Calculated properties

LAK on r2SCAN geometries gives an O atom (bonded to 1 Ga and 3 Zn; 3.86 Å from the defect) at interstitial H (charge -1; as H on metal; nearest metals Zn at 1.8 Å, In at 1.9 Å, Zn at 2.7 Å, Ga at 2.7 Å and In at 2.8 Å) in underdense amorphous InGaZnO4 of density 5.24 g/cm³ (remark: such values missed their lab check; a learned potential made the glass; usually not the lowest form at this charge; includes a lasting rearrangement of the glass) a nuclear quadrupole coupling constant C_Q of ¹⁷O of -2.80 MHz.